{"formula": "ilmenite-type LiNbO3", "sg": "R-3, rhombohedral", "case": "Co-on-Li substitution (Co(Li)), 12.5% Co doping", "xc": "HSE06", "calculated gap between filled and empty levels [eV]": 1.611, "net spin moment of the cell [μB]": 2, "largest spin moment on one atom [μB]": 2.342}
{"formula": "(001)-oriented TlZnCl3 surface", "sg": "C2/m, monoclinic", "case": "thickness t = 4.9 Å", "xc": "PBEsol", "electron affinity [eV]": 2.79}
{"formula": "AlNbO4", "sg": "C2/c, monoclinic", "xc": "SevenNet-0 (machine-learned potential)", "shear modulus (Hill average) [GPa]": 93.00, "Young's modulus (Hill average) [GPa]": 243.9, "highest zone-centre vibration of the computed cell [cm⁻¹]": 722.9, "Poisson's ratio (Hill average)": 0.311, "longitudinal speed of sound in a polycrystal [km/s]": 8.077, "transverse speed of sound in a polycrystal [km/s]": 4.228}
{"formula": "V3MnGa2C2", "sg": "P3m1, trigonal", "xc": "r²SCAN+rVV10", "density of states within about 0.4 eV of the Fermi level [states/eV per atom]": 0.451, "spin polarisation near the Fermi level [%]": -18.65, "largest spin moment on one atom [μB]": 2.702}
{"formula": "alpha-NbPt3", "xc": "r²SCAN+rVV10", "density of states within about 0.4 eV of the Fermi level [states/eV per atom]": 0.562}
{"formula": "Te2SeSO8", "sg": "Cm, monoclinic", "xc": "r2SCAN", "formation energy [eV per atom]": -1.04}
{"formula": "AlB2-type ZrB2", "case": "Na-on-Zr substitution (Na(Zr)), 25% Na doping", "xc": "r2SCAN", "lattice constant a [Å]": 3.160, "lattice constant c [Å]": 3.590, "mean distance from the doped site to its 12 nearest neighbours [Å]": 2.564, "change in volume per atom [%]": 0.609}
{"formula": "Mg6VZnO8", "sg": "P4/mmm, tetragonal", "case": "neutral vacancy on the Mg sublattice (v(Mg)) (site 3 of 3), 32-atom host supercell", "xc": "HSE06", "mean outward shift of the defect site's first shell of neighbours [Å]": 0.111, "largest shift of a host atom [Å]": 0.187}
{"formula": "Nb5Mo4Al", "sg": "P4/mmm, tetragonal", "xc": "MACE-MPA-0 (machine-learned potential)", "formation energy [eV per atom]": -0.13}
{"formula": "SrO4Cl2", "sg": "Ccce, orthorhombic", "xc": "r²SCAN+D3(BJ)", "mean electron effective mass [electron masses]": 0.71}
{"formula": "(001)-oriented PdAu2Cu2Zn2 surface", "sg": "C2/m, monoclinic", "case": "thickness t = 12.5 Å", "xc": "r²SCAN+SOC", "remark": "doubtful", "density of states within about 0.2 eV of the Fermi level [states/eV per atom]": 0.303}
{"formula": "Zr3Ti3CoSeS", "sg": "P-6", "xc": "MACE-MPA-0 (machine-learned potential)", "bulk modulus [GPa]": 145}
{"formula": "(111)-oriented L12 ScRh3 surface", "case": "thickness t = 6.7 Å", "xc": "PBEsol", "surface energy [J/m²]": 2.16}
{"formula": "La2PtN2", "sg": "I4/mmm", "case": "C substituting for N, 1 in 10", "xc": "HSE06", "substitution energy [eV]": 3.17}
{"formula": "HfIrRh2", "sg": "P4/mmm, tetragonal", "xc": "SG4", "density of states within about 0.4 eV of the Fermi level [states/eV per atom]": 0.868}
{"formula": "(010)-oriented Sc3GeTe2 surface", "sg": "Fddd, orthorhombic", "case": "thickness t = 8.5 Å", "xc": "r2SCAN", "mean distance to the nearest neighbour [Å]": 2.744, "distance between the film's outermost nuclei [Å]": 6.200, "shortest distance between two atoms [Å]": 2.626}
{"formula": "KNaPb2Br6", "sg": "R3, rhombohedral", "case": "Al-on-Pb substitution (Al(Pb)) (site 1 of 2), substituted fraction x = 1/6", "xc": "optB88-vdW", "remark": "doubtful: the moment doesn't fit the electron count, so bands are partly filled on this k-mesh", "calculated widest gap near the Fermi level [eV]": 1.863, "calculated gap between filled and empty levels [eV]": 0.000}
{"formula": "CoPtNi2Al4", "sg": "I4/mmm, tetragonal", "case": "neutral Pt on the Ni site (Pt(Ni)), 32-atom host supercell", "xc": "SCAN+rVV10", "density of states within about 0.4 eV of the Fermi level [states/eV per atom]": 0.315, "spin polarisation near the Fermi level [%]": -1.10, "net spin moment of the cell [μB]": 6.37, "largest spin moment on one atom [μB]": 1.401}
{"formula": "Nb2Pt3", "sg": "Immm, orthorhombic", "xc": "PBEsol", "elastic Debye temperature [K]": 355.2}
{"formula": "2H-MoTe2", "case": "Ag-on-Mo substitution (Ag(Mo)), substituted fraction x = 1/8", "xc": "HSE06", "calculated gap between filled and empty levels [eV]": 0.000}
{"formula": "PtAu2", "sg": "I4/mmm, tetragonal", "case": "neutral native Pt interstitial (Pt(i)), supercell of 27 atoms, under gold-rich conditions", "xc": "PBEsol", "remark": "doubtful", "formation energy [eV]": 6.59}
{"formula": "Ti2Sn3Se10", "sg": "P-1", "case": "I substituting for Se (site 2 of 5), 1 in 20", "xc": "HSE06+D3(BJ)", "density of states within about 0.4 eV of the Fermi level [states/eV per atom]": 0.122}
{"formula": "Zr4C2SiSn", "sg": "P-6m2", "case": "neutral Si-on-C antisite, 32-atom cell", "xc": "HSE06", "density of states within about 0.4 eV of the Fermi level [states/eV per atom]": 0.286}
{"formula": "PdNi5Se8", "sg": "I-4m2, tetragonal", "case": "neutral Pd on the Se site (Pd(Se)) (next to 4 Ni), 28-atom host supercell", "xc": "r2SCAN", "mean outward shift of the defect site's first shell of neighbours [Å]": 0.129, "largest shift of a host atom [Å]": 0.330}
{"formula": "(010)-oriented FePdSb4 surface", "sg": "P21/c, monoclinic", "case": "thickness t = 12.7 Å", "xc": "HSE06", "remark": "doubtful: it includes the strain energy of another functional's geometry", "surface energy [J/m²]": 0.60}
{"formula": "LiCuAg3Zn4", "sg": "Imm2", "xc": "HSE06", "formation energy [eV per atom]": -0.09}
{"formula": "(010)-oriented InAuNiSn surface", "sg": "C2/m, monoclinic", "case": "thickness t = 6.2 Å", "xc": "r2SCAN", "density of states within about 0.2 eV of the Fermi level [states/eV per atom]": 0.486}
{"formula": "ZrAuCu4", "sg": "F-43m, cubic", "case": "neutral Cu on the Zr site (Cu(Zr)), 24-atom cell, μi = μi(pure element)", "xc": "MACE-MPA-0 (machine-learned potential)", "formation energy [eV]": 2.00}
{"formula": "PuNiC2", "sg": "Amm2", "case": "(010) surface, 6.8 Å film", "xc": "PBEsol", "mean distance to the nearest neighbour [Å]": 1.795, "distance between the film's outermost nuclei [Å]": 5.684, "shortest distance between two atoms [Å]": 1.352}
{"formula": "Pd7Ag", "sg": "Fm-3m, cubic", "case": "neutral vacancy on the Ag sublattice (V(Ag)), 32-atom host supercell", "xc": "PBEsol", "density of states within about 0.4 eV of the Fermi level [states/eV per atom]": 1.381}
{"formula": "Sc4InAl", "sg": "P-6m2", "xc": "MACE-MPA-0 (machine-learned potential)", "bulk modulus [GPa]": 68}
{"formula": "AuInSb", "sg": "F-43m", "xc": "LDA", "remark": "doubtful: it includes the strain energy of another functional's geometry", "formation energy [eV per atom]": -0.07}